Calculated properties

| formula | symmetry | case | theory | remark | result |
|---|---|---|---|---|---|
| V3Al | Cmmm | neutral missing Al atom, 36-atom host supercell | HISS | - | DOS within ~0.4 eV of EF 0.718 states/eV per atom |
| Zr3TiMoC5 | Cm | neutral B interstitial defect, 30-atom cell, μi = μi(pure element) | MS-PBEl | doubtful: it includes the strain energy of another functional's geometry | formation enthalpy 1.45 eV |
| ordered Hf0.5Zr2.5In2 (110) | P4/mmm | 4.4-Å-thick slab | r2SCAN | - | electron work function 3.93 eV |
| Fe2NiGa | I4/mmm | - | PET-OMat-S (machine-learned potential) | without LO-TO splitting | highest optical phonon frequency at Γ 277 cm-1 |